DFT results

* trigonal AuGaSeTe (space group P3m1, #156): PET-MAD-S 1.6 (machine-learned potential) E_form -0.23 eV per atom
* monoclinic TiWNi2Si4 (space group P2/m, #10): PBE E_form -0.34 eV per atom
* trigonal Ba3PbTa2O9 (space group P-3m1, #164): MACE-MPA-0 (machine-learned potential) E_form -2.85 eV per atom
* monoclinic Hg2ZnSe3 (space group C2, #5): PET-OMat-S (machine-learned potential) E_form -0.30 eV per atom
* CdMn5Se6 (space group C2/m): LDA (remark: not the ground state; doubtful: it includes the strain energy of another functional's geometry) E_form -0.01 eV per atom
* trigonal LiMo3S6 (space group P-3m1, #164): LDA (remark: doubtful: it includes the strain energy of another functional's geometry) E_form -0.90 eV per atom
* triclinic RbV3P5O19 (space group P1, #1): PBE+U E_form -2.66 eV per atom
* trigonal HgZn3S2Se2 (space group P3m1, #156): SevenNet-0 (machine-learned potential) E_form -0.59 eV per atom